First-principles data

(0 0 1)-oriented LiSr₂Nb₃O₁₀ surface [I-4m2]
functional: DFT-r2SCAN
remark: may be polar
surface energy: 1.2 J/m2

(10-10)-oriented Zr₅CuSn₃ surface [P6₃/mcm]
functional: DFT-r2SCAN
surface energy: 1.4 J/m2

Ni2GeO4 [Fd-3m], (311) surface
functional: r2SCAN+U
surface energy: 1.8 J/m2

(10-17)-oriented PbSnSe₂ surface [R-3m]
functional: RPBE
surface energy: 0.1 J/m2

(0 2 1)-oriented Cu₂CdGeTe₃Se surface [Cm]
functional: r2SCAN+rVV10
remark: may be polar
surface energy: 0.5 J/m2

(1 1 -3)-oriented Ca₂LaTaO₆ surface [Pc]
functional: DFT-r2SCAN
surface energy: 1.2 J/m2

In31NbTe16Se32 [Cm], (110) surface
functional: r2SCAN+rVV10
surface energy: 0.4 J/m2

NiSb2O4 [P42/mbc], (100) surface
functional: r2SCAN+U+rVV10
surface energy: 0.7 J/m2

(1 1 1)-oriented La₂Au₃Ge surface [Fmmm]
functional: DFT-r2SCAN
surface energy: 0.9 J/m2

TlAsO2 [Cc], (110) surface
functional: DFT-r2SCAN
surface energy: 0.1 J/m2

(2 1 1)-oriented Tl₉SmTe₆ surface [I4/m]
functional: r2SCAN+rVV10
remark: perhaps lowered by a distortion
surface energy: 0.4 J/m2

(10-14)-oriented Hf₄N₃ surface [R-3m]
functional: DFT-r2SCAN
surface energy: 2.3 J/m2

ScAuGe [P63mc], (10-13) surface
functional: DFT-PBEsol
surface energy: 1.4 J/m2

(1 1 -1)-oriented Sb₂O₅ surface [C2/c]
functional: DFT-r2SCAN
surface energy: 1.3 J/m2

(1 0 0)-oriented Ba₃AlSb₃ surface [Cmce]
functional: DFT-r2SCAN
surface energy: 0.3 J/m2

Hg2CdZnS4 [I-42m], (102) surface
functional: DFT-r2SCAN
surface energy: 0.4 J/m2